Computed values

- F diffusion into the Si-terminated (112) surface of tetragonal WSi2, adsorbed fluorine at 9.7 atoms per nm² (8 per cell), only the most loosely bound atom leaving the adlayer, from its most favorable surface site to its most favorable site at most 2.15 Å below the surface: rev-vdW-DF2 (remark: not checked against measurements; metastable, as a structure with another adatom moved lies lower; the saddle leads to a state with a displaced host atom; the saddle leads to a state with another adatom moved) rate prefactor (300 °C) 2.7e+12 s⁻¹
- outward phosphorus transport at the (100)-oriented palladium surface, 1.6 P/nm², most stable site at 2.15–4.3 Å depth → most stable site at depth ≤ 2.15 Å: rev-vdW-DF2 (remark: not checked against measurements; the saddle leads to a state with a displaced host atom) rate prefactor (300 °C) 8.4e+12 s⁻¹